Calculated properties

According to HSE06-D3(BJ)//r2SCAN+rVV10, the etch step (*Si)SiI3 + HCl(g) → *SiH + SiI3Cl(g) (HCl breaking the last Si-Si back bond) on Si(111) with a monolayer of H (one on each outermost Si atom) (1.15 nm² cell) (remark: its k-points omit Γ, so the gap may be too wide) has a vacuum-aligned lowest unoccupied level of the product slab, free of gaseous products of -3.42 eV.